Calculated properties

With HSEsol, we obtain for AuKTe2 [P2/c, #13] a mean atomic volume of 37.2 Å3/atom.
With HSE06 hybrid DFT, we obtain for AlCsTe2 [I4/mcm, #140] a mean atomic volume of 38.1 Å3/atom.
With HSE06 hybrid DFT, we obtain for wurtz-kesterite SnCdAg2S4 a calculated E_gap of 1.58 eV.
Calculations on CeB6 [Pm-3m, #221] with r2SCAN meta-GGA yield a volumetric mass density of 4.84 g/cc, an energy relative to competing phases of -72 meV/atom, an atomisation energy per atom of 6.46 eV/atom and a D(EF) of 0.34 per eV per atom. When it is measured, the density is 4.797 g/cm³.
Calculations on In7AuCaSr [P4mm, #99] with r2SCAN meta-GGA yield a magnetic moment of 0.00 μB/atom.
Calculations on ThBaI6 [C2, #5] with r2SCAN meta-GGA yield a volumetric mass density of 4.34 g/cc, an energy relative to competing phases of 32 meV/atom and an atomisation energy per atom of 3.58 eV/atom.
With r2SCAN+D4, we obtain for N2S3Cl2 [P21, #4] a volumetric mass density of 2.14 g/cc and an energy relative to competing phases of 330 meV/atom.
Calculations on WV3TaHf [P63mc, #186] with r2SCAN meta-GGA yield a calculated E_gap of 0.00 eV.
Calculations on MgSrSiS4 [Ama2, #40] with DFT (PBE) yield a calculated minimum direct band gap of 3.32 eV.
Calculations on Ga5Ag8Mg3 [Pm-3m, #221] with r2SCAN meta-GGA yield a ΔHf of -0.05 eV/atom.
Calculations on alfredopetrovite (Al2(SeO3)3·6H2O) with HSE06 hybrid DFT yield a calculated E_gap of 6.41 eV.
With r2SCAN meta-GGA, we obtain for Cr2Mn2MgSe6 [R-3, #148] a maximum magnetic moment on an individual atom of 4.34 Bohr magnetons, a magnetization of 0.83 T and an E(lowest non-FM order) − E(FM) of 10 meV per magnetic atom.